DFT results

* Co4 Ni4 Pt1 [I4/mmm]: r²SCAN formation energy from the elements -0.1 eV atom⁻¹